Simulation summary

intermetallic PtAl$_{2}$ (#225), Ni impurity, chemical potentials bounded by the elemental phases or spontaneous vacancy formation, competing compounds not considered by r2SCAN (remark: this method missed its lab check) -> Pt-rich equilibrium activation enthalpy of diffusion via V_Al, with its most stable site as the zero of energy 1.96 eV, Q (V_Al mechanism, equilibrium, Al-rich, from the most stable site) 6.19 eV
AuAl2 (Fm-3m), dissolved Li, rich limits set by the pure elements or spontaneous vacancies, ignoring other compounds by RPBE on r2SCAN geometries (remark: the same calculation in r2SCAN missed its lab check) -> Au-rich equilibrium activation enthalpy of diffusion via V_Al, with its most stable site as the zero of energy 1.72 eV, Q (V_Al mechanism, equilibrium, Al-rich, from the most stable site) 2.35 eV
intermetallic Ru$_{2}$Al$_{3}$ (#139), V impurity, chemical potentials bounded by the elemental phases or spontaneous vacancy formation, competing compounds not considered by r2SCAN (remark: this method missed its lab check) -> Ru-rich equilibrium activation enthalpy of diffusion via V_Al, with its most stable site as the zero of energy 3.04 eV, Q (V_Al mechanism, equilibrium, Al-rich, from the most stable site) 5.20 eV
Ni2Al3 (P-3m1), dissolved Sb, rich limits set by the pure elements or spontaneous vacancies, ignoring other compounds by RPBE on r2SCAN geometries (remark: the same calculation in r2SCAN missed its lab check; this route is in doubt) -> Ni-rich equilibrium activation enthalpy of diffusion via V_Al, with its most stable site as the zero of energy 2.35 eV, Q (V_Al mechanism, equilibrium, Al-rich, from the most stable site) 3.34 eV
intermetallic RhAl (#221), Si impurity, chemical potentials bounded by the elemental phases or spontaneous vacancy formation, competing compounds not considered by RPBE on r2SCAN geometries (remark: the same calculation in r2SCAN missed its lab check) -> Rh-rich equilibrium activation enthalpy of diffusion via V_Al, with its most stable site as the zero of energy 1.76 eV, Q (V_Al mechanism, equilibrium, Al-rich, from the most stable site) 3.34 eV
intermetallic TiAl$_{3}$ (#139), Cr impurity, chemical potentials bounded by the elemental phases or spontaneous vacancy formation, competing compounds not considered by r2SCAN (remark: this method missed its lab check; this route is in doubt) -> Ti-rich equilibrium activation enthalpy of diffusion via V_Al, with its most stable site as the zero of energy 2.80 eV, Q (V_Al mechanism, equilibrium, Al-rich, from the most stable site) 5.12 eV
intermetallic Al$_{3}$Sc (#221), Cd impurity, chemical potentials bounded by the elemental phases or spontaneous vacancy formation, competing compounds not considered by optB86b-vdW on r2SCAN geometries (remark: the same calculation in r2SCAN missed its lab check) -> Q (V_Al mechanism, equilibrium, Al-rich, from the most stable site) 2.38 eV, Sc-rich equilibrium activation enthalpy of diffusion via V_Al, with its most stable site as the zero of energy 1.74 eV
intermetallic NbAl$_{3}$ (#139), Na impurity, chemical potentials bounded by the elemental phases or spontaneous vacancy formation, competing compounds not considered by PBEsol on r2SCAN geometries (remark: the same calculation in r2SCAN missed its lab check; this route is in doubt) -> Nb-rich equilibrium activation enthalpy of diffusion via V_Al, with its most stable site as the zero of energy 3.03 eV, Q (V_Al mechanism, equilibrium, Al-rich, from the most stable site) 4.76 eV
intermetallic ScAl (#221), Be impurity, chemical potentials bounded by the elemental phases or spontaneous vacancy formation, competing compounds not considered by r2SCAN (remark: this method missed its lab check; this route is in doubt) -> Sc-rich equilibrium activation enthalpy of diffusion via V_Al, with its most stable site as the zero of energy 3.27 eV, Q (V_Al mechanism, equilibrium, Al-rich, from the most stable site) 4.30 eV
intermetallic NiAl (#221), Re impurity, chemical potentials bounded by the elemental phases or spontaneous vacancy formation, competing compounds not considered by PBEsol on r2SCAN geometries (remark: the same calculation in r2SCAN missed its lab check; this route is in doubt) -> Ni-rich equilibrium activation enthalpy of diffusion via V_Al, with its most stable site as the zero of energy 2.87 eV, Q (V_Al mechanism, equilibrium, Al-rich, from the most stable site) 6.03 eV